{"formula": "Ga-substitutional Cu in freestanding ML GaS", "xc": "r2SCAN+rVV10 + spin-orbit coupling", "remark": "such values missed their lab check", "transition level above valence band (+2/+1) [eV]": -0.95, "transition level below conduction band (+2/+1) [eV]": 3.76, "transition level relative to the vacuum level (+2/+1) [eV]": -7.45, "transition level above valence band (+1/0) [eV]": -0.32, "transition level below conduction band (+1/0) [eV]": 3.12, "transition level relative to the vacuum level (+1/0) [eV]": -6.81}
{"formula": "CoCp2 adsorbed on β-Si3N4(0001) with 6.0 NH2 and 6.0 NH per nm²", "case": "coverage 0.67 per nm², intact", "xc": "r2SCAN+rVV10", "deformation energy of the surface [eV]": 0.01, "deformation energy of the adsorbate [eV]": 0.00, "interaction energy of the deformed adsorbate and surface [eV]": -0.54, "nonlocal dispersion term of the adsorption energy [eV]": -0.38}
{"formula": "pristine W(110)", "case": "dicarbonyl(methylcyclopentadienyl)(nitrosyl)molybdenum adsorbed on a full inhibitor layer of bis(dimethylamino)dimethylsilane (bound by SiMe2(NMe2)2 → SiC4H12N* + C2H6N*; 1.3 per nm²), surface cell area 1.48 nm², p = 10 Pa", "xc": "transition-state theory on r2SCAN+rVV10", "remark": "not checked against measurements; with estimated vibrations", "log10 of the equilibrium fractional coverage by the intact molecule, ignoring reactions (250 °C)": -11.3}
{"formula": "InGaZnO4", "sg": "P2/m", "case": "vacancy of O, with its cations ordered, on the O site with 3 In + 1 Zn neighbours at a mean 2.12 Å, net spin 0 μB at charge +2 and 1 μB at charge +1, in a metastable form at charge +2", "xc": "HISS", "remark": "one charge is never the lowest (negative U); this method missed its lab check", "transition level above valence band (+2/+1) [eV]": 3.32, "transition level below conduction band (+2/+1) [eV]": 0.72}